When C$_{18}$H$_9$N$_5$ (space group P$\bar{1}$) is calculated with r2SCAN+rVV10, the C 2p orbital occupancy per atom is 2.6, the band center ε_2p − E$_{VBM}$ of occupied C states is -5.08 eV, the H 1s orbital occupancy per atom is 0.6, the band center ε_1s − E$_{VBM}$ of occupied H states is -6.28 eV, the N 2p orbital occupancy per atom is 3.6 and the band center ε_2p − E$_{VBM}$ of occupied N states is -3.99 eV.
When Cd$_3$AcP$_3$ (space group P6$_3$/mmc) is calculated with r2SCAN+rVV10, the in-plane (ab) electron effective mass is 0.46 mₑ and the electron effective mass m$_e$* along the c direction is 0.91 mₑ.
When IrMn$_2$ (space group Cmcm) is calculated with DFT-r2SCAN, the C11 is 237 GPa, the C12 is 121 GPa, the C13 is 119 GPa, the C22 is 259 GPa, the C23 is 102 GPa and the C33 is 238 GPa.
We ran DFT-r2SCAN on Ba8Zn2Ga (space group C2/m) and found that its magnetization M is 0.02 μ_B/atom.
When TiPtCuAu (space group I-4m2) is calculated with DFT-r2SCAN, the reflectance (λ = 450 nm) is 53 %, the reflectance (λ = 550 nm) is 57 %, the reflectance (λ = 633 nm) is 54 % and the reflectance (λ = 650 nm) is 54 %.
We ran r2SCAN+rVV10 on Au$_2$AgTe$_4$ (space group I4$_1$/a) and found that its mean net atomic charge of Ag from Bader analysis is 0.18 e, its mean net atomic charge of Au from Bader analysis is -0.24 e and its mean net atomic charge of Te from Bader analysis is 0.08 e.
When PdZn$_2$O$_4$ (space group P4$_1$22) is calculated with DFT-r2SCAN, the Zn 3d orbital occupancy per atom is 9.9, the band center ε_3d − E$_{VBM}$ of occupied Zn states is -4.43 eV, the Pd 4d orbital occupancy per atom is 7.9, the band center ε_4d − E$_{VBM}$ of occupied Pd states is -3.72 eV, the O 2p orbital occupancy per atom is 5.1 and the band center ε_2p − E$_{VBM}$ of occupied O states is -3.21 eV.
We ran DFT-r2SCAN on Zn$_4$MoZr$_5$ (space group P4/mmm) and found that its cell volume per atom is 18.5 Å^3/atom.
We ran DFT-r2SCAN on HfCuSr$_2$S$_5$ (space group Cmc2$_1$) and found that its Cu 3d orbital occupancy per atom is 9.6, its occupied Cu 3d band center relative to the Fermi level is -2.39 eV, its Hf 5d orbital occupancy per atom is 2.6, its S 3p orbital occupancy per atom is 5.0 and its occupied S 3p band center relative to the Fermi level is -2.53 eV.
When Rh$_2$V$_3$Ta$_3$ (space group Pmm2) is calculated with DFT-r2SCAN, the Im ε$_{inter}$ at ħω = 3 eV is 17 and the Im ε$_{inter}$ at ħω = 5 eV is 12.
When Eu4OBr6 (space group P63mc) is calculated with r2SCAN+rVV10, the magnetization M is 2.55 μ_B/atom.
When ZnNi$_{15}$Ge$_4$ (space group P4/mmm) is calculated with DFT-r2SCAN, the Ni 3d orbital occupancy per atom is 8.9, the occupied Ni 3d band center relative to the Fermi level is -2.00 eV, the Zn 3d orbital occupancy per atom is 10, the occupied Zn 3d band center relative to the Fermi level is -7.18 eV, the Ge 4s orbital occupancy per atom is 1.5 and the occupied Ge 4s band center relative to the Fermi level is -9.78 eV.